Calculated properties

Calculations on Ga₂AlP₃ in P3m1, No. 156 (+2.4% uniaxial strain along [1-100], other dimensions held) with PET-OMat-S (machine-learned potential) yield an energy difference ΔE with respect to the unstrained lattice of 5.382 meV/atom and a longitudinal stress in uniaxial tension (+) or compression (−) of 3.411 GPa. With PBEsol, we obtain for a sheet of CdSe an ionisation energy of 5.08 eV. Calculations on WSTe in P6̄m2, No. 187 (on the lattice of ReSTe) with HSE06 (remark: doubtful: the step to a band edge, which was taken from another method's bands, may not hold here) yield a calculated energy gap of 0.29 eV. With PBE, we obtain for Ge₃TiO₈ in C2/m, No. 12 a direction-averaged hole mass mh (harmonic mean) of 1.530 m_e. Calculations on brucite-type H₂CoO₂ (-0.5% biaxial strain in the (0001) plane) with LDA+U yield a DOS spin polarization near EF of -100 % and a highest spin moment of any atom of 2.653 μB. Calculations on TiSi₆C₇ in R3m, No. 160 (+1.5% uniaxial strain along [0001]) with PET-OMat-S (machine-learned potential) yield an energy difference ΔE with respect to the unstrained lattice of 3.293 meV/atom and a longitudinal stress in uniaxial tension (+) or compression (−) of 6.354 GPa. With SevenNet-0 (machine-learned potential), we obtain for ordered Rb₀.₅Li₀.₅TaO₃ in Pmm2, No. 25 (remark: without LO-TO splitting) a top zone-centre optical mode of 804 cm-1. With HSE06@PBE, we obtain for Cs₃NbO₈ in I4̄2m, No. 121 a calculated direct gap Eg,dir of 5.263 eV. With PBE, we obtain for SnSiO4 in Pmma (at 1.5 GPa) a cell volume per atom of 22.3 A^3/atom. With PBE, we obtain for a sheet of SnSe (+1.5% biaxial strain in its plane) an ionisation energy of 4.79 eV. With GFN1-xTB (tight binding), we obtain for Ga₃Al₄As₇ in R3m, No. 160 (R3m order with 29% unlike pairs) a C44 of 25.60 GPa, an isotropic Poisson ratio (VRH) of 0.300, a Vickers hardness predicted by an empirical model of 4.346 GPa, a vL (polycrystal) of 4.784 km/s, a polycrystalline transverse sound velocity of 2.555 km/s and a Debye temperature ΘD from the average sound velocity of 300.4 K. With SevenNet-0+D3(BJ) (machine-learned potential), we obtain for LiLaO₂ in R3̄m, No. 166 a cell volume per atom of 13.8 A^3/atom.